Calculated properties

formula & space group & case & theory & remark & result \\
\hline
BaCaMg4As4 & P2/m & -0.8% biaxial strain in the (001) plane & PBEsol & - & cell length a 7.319 angstrom; unit cell dimension b 4.369 angstrom; c 7.666 angstrom; volumetric mass density 3.890 g cm⁻³; average nearest-neighbour interatomic distance 2.748 angstrom; shortest Ba–neighbor distance in the first coordination shell 3.205 angstrom \\
cubic perovskite cesium strontium fluoride & - & - & PBEsol & - & Poisson's ratio from the Hill-averaged bulk and shear moduli 0.287; polycrystalline P-wave velocity 4.144 km s⁻¹; transverse wave speed cT in a polycrystalline solid 2.266 km s⁻¹; Debye temperature from elastic constants 271.4 K \\
niobium molybdenum nitride Nb3Mo5N8 & Cm, #8 & - & PET-MAD-S 1.6 (machine-learned potential) & - & softest optical mode frequency at q = 0 (negative if unstable) -120.8 cm⁻¹ \\
O4SiSn & Cmmm, #65 & - & rigid-ion Morse (force field) & without LO-TO splitting & highest optical phonon frequency at Γ 939 cm⁻¹ \\